Computed values

the study of a defect (r2SCAN, against HSE06's band edges, with one trapped carrier's self-interaction removed) run on Sr2GeO4 (Pna21), interstitial Mg finished: defect's formation energy in mid-gap, under the growth that favours it = 1.08 eV, interstitial's formation energy in mid-gap, from its element = -1.20 eV